First-principles data

formula; symmetry; system; method; remark; result
bare Ir(111) surface; -; "band of the skeletal bend at CH bonded to two C and Pt (mixed with the skeletal bend at Pt bonded to eight C; bend of CH bonded to two C and Pt; one mode per cell) at the reacting site after the step Pt(MeCp)Me3 → C9H15Pt* + H* (Pt(MeCp)Me3 dissociates at a C-H bond of the ring's methyl), 1.0 nm² cell"; rev-vdW-DF2; "not checked against measurements; the product may have lower forms"; infrared intensity (per cell, field normal to the surface) 0.0 km/mol
Si–Ge bond cleavage in SiH2(OH)-GeH3 (a cluster model of SiGe) by HF together with H3O⁺ in aqueous solution; -; 3 further explicit waters, etchant at 1 mol/L, its parts already together, an alternative to the lowest path found, associative path; ωB97M-V/C-PCM//B3LYP-D4; "this method missed its lab check; ωB97M-V's barriers for Ge and SiGe are far above those from measured etch rates"; Gibbs energy barrier at 25 °C (largest rise from the reactants or any minimum reached first) 116.3 kJ/mol
In-Ga-Zn oxide (amorphous, 1:1:4 metal atomic ratio); -; "Zn atom (bonded to 4 O; 3.12 Å from the defect) at an O vacancy with one H 3.0 Å away (charge -1; as H on metal; the missing O was bonded to 1 In and 2 Zn; the metals nearest to the vacant site are In at 1.5 Å, Zn at 1.7 Å, Zn at 2.6 Å, Ga at 3.1 Å and Zn at 3.1 Å)"; LAK on r²SCAN geometries; "such values missed their lab check; a learned potential made the glass; metals trap two of the electrons, and in HSE06 such forms are almost never as stable as charge +1"; quadrupole coupling C_Q of ⁶⁷Zn 22.9 MHz
model 2 of the a-HfO2/a-SiO2 interface with a nearby O vacancy and added N; -; 0.3 Å into the amorphous HfO2 from interface 1; HSE06; "one site in one model; the passivant doesn't stay bonded at the defect; its depth differs with its charge"; "net spin moment (charge state +4) 1 μB; length of the N atom's shortest bond, to O (charge state +4) 1.144 Å; intrinsic atomic orbital (IAO) charge of the N atom (charge state +4) 0.07 e; largest Hirshfeld spin of one atom, on N (charge state +4) 0.42 μB"
lone cadmium atom on a free-standing one-layer GaS membrane with one missing S atom in the top face; -; -; RPBE on r²SCAN+rVV10 geometries; "the same calculation in r2SCAN+rVV10 missed its lab check; a lower state that displaces an atom of the sheet isn't counted"; "binding energy (at its deepest site, against the free atom, positive if bound) -0.10 eV; energy relative to an adatom on the pristine sheet (at its deepest site) -0.04 eV"
MoSi2; I4/mmm; interstitial S diffusion, in the fastest direction, within the (001) plane, under 1 bar each of H2S and H2, as if the solution stayed dilute and no compound formed; r²SCAN + harmonic transition-state theory; not checked against measurements; "log10 of the permeability in atoms/(m s) (100 °C) -85.2; log10 of the permeability in atoms/(m s) (400 °C) -38.5; log10 of the permeability in atoms/(m s) (800 °C) -16.7"
clean (110) surface of AlAs; -; reaction Be (adatom) + Al (top layer) → Be (top layer) + Al (adatom) (incorporation of an adatom), 1.36 nm² cell; r²SCAN+rVV10; its k-points omit Γ, so the gap may be too wide; "highest occupied level of the slab (with Be as an adatom, relative to vacuum) -5.24 eV; lowest unoccupied level of the slab (with Be as an adatom, relative to vacuum) -3.87 eV; highest occupied level of the slab (with Be in the top layer, and the Al atom that it displaced as an adatom nearby, relative to vacuum) -5.35 eV; lowest unoccupied level of the slab (with Be in the top layer, and the Al atom that it displaced as an adatom nearby, relative to vacuum) -3.77 eV"
bare rutile SnO2(110); -; ordered monolayer of the alcohol C4H10O (R-OH → RO* + H*, R = butyl, H* on a surface anion); r²SCAN+rVV10 on rev-vdW-DF2 geometries; "this kind of calculation missed its lab check; sensitive to the slab's thickness; at one density or more, protons moved, so the layer isn't quite the equation's product"; packing density with the lowest energy per molecule (out of 2.33, 3.11 and 4.66) 2.33 molecules/nm²
H-covered Si(110) with one adatom bound to each topmost Si; -; "etch step (*Si)SiCl3 → *SiCl + SiCl2(g) (SiCl2 leaving; once the site has reacted with 2 HCl), 1.25 nm² cell"; HSE06-D3(BJ)//r²SCAN+rVV10 with a ωB97M-V cluster correction; "r2SCAN+rVV10 missed its lab check on barriers; a higher saddle may lie on the way; a lower path may exist; other bonds change too"; activation barrier 0.62 eV
parallel WSi2N4 bilayer with the top layer sliding from AbBcBbA BcCaCcB to AbBcBbA CaAbAaC stacking; -; under a vertical pressure of 2 GPa, sites lettered from the bottom, anions in capitals; rev-vdW-DF2; the same calculation in r2SCAN+rVV10 missed its lab check; width of a shear domain wall (Frenkel-Kontorova model) 5.87 nm
transition state for the gas-phase ligand-exchange reaction BBr3 + SiCl(CH3)3 → BBr2Cl + SiBr(CH3)3; -; singlet path; ωB97X-D3(BJ); -; "B-Br distance (breaking bond) 2.05 Å; B-Br Mayer bond order (breaking bond) 0.92; Si-Cl distance (breaking bond) 2.53 Å; Si-Cl Mayer bond order (breaking bond) 0.47; B-Cl distance (forming bond) 1.89 Å; B-Cl Mayer bond order (forming bond) 0.91"
beta-Ga2O3; -; defect pair of Mg substituting for Ga and a vacancy on the Ga sublattice, on the Ga site with 4 O neighbours at a mean 1.84 Å and the Ga site with 4 O neighbours at a mean 1.84 Å, net spin 1 μB at charge +1 and 2 μB at charge 0, in a metastable form at charge 0; DD-r²SCAN; "the same atoms are lower as another defect; one charge is never the lowest (negative U); the pair isn't bound at some charges"; "transition level above valence band (+1/0) 2.14 eV; transition level below conduction band (+1/0) 3.40 eV"